Computed values

We ran optB88-vdW//r2SCAN+rVV10 on an inhibitor layer of bis(dimethylamino)dimethylsilane (bound by SiMe2(NMe2)2 + H* → SiC4H12N* + C2H7N) on disordered RuO2 layer on Ru(0001), with 3.8 OH per nm² (a model of ruthenium's native oxide) (1.57 nm² cell) (remark: r2SCAN+rVV10 missed its lab check on layers' densities and losses; its electronic state is in doubt; one patch of a glass that a learned potential made) and found that its saturation density of molecules, until sites are exhausted or further molecules bind over 1.3 eV more weakly than the first is 2.5 molecules per nm². We ran optB88-vdW//r2SCAN+rVV10 on an inhibitor layer of butanethiol (bound by BuSH → C4H9S* + ½ H2) on bare Mo(110) (1.54 nm² cell) (remark: r2SCAN+rVV10 missed its lab check on layers' densities and losses) and found that its saturation density of molecules, until sites are exhausted or further molecules bind over 2.0 eV more weakly than the first is 5.9 molecules per nm².